* α-quartz SiO2 (space group P3221), As on Si's site next to N on O's site, charge -1, spin 1/2, about C1 symmetry, nucleus: O with 1 Si at 1.60 Å and 1 As at 1.95 Å, 1.95 Å from the atom with the most spin: HSE06 (remark: this charge is never the stable one) principal ¹⁷O hyperfine value (smallest in size) -69.0 MHz, principal ¹⁷O hyperfine value (middle in size) -69.3 MHz, principal ¹⁷O hyperfine value (largest in size) -188 MHz, core-polarization part of the isotropic ¹⁷O hyperfine coupling 32.0 MHz